DFT results

With OFR2, we obtain for Sc3Rh2 in P-3m1 (remark: doubtful: it includes the strain energy of another functional's geometry) a ΔHf of -0.75 eV per atom. Calculations on the (010) surface of In2AlAs2Sb in Cm (8.6 Å film) with LDA yield an ionisation energy of 5.02 eV.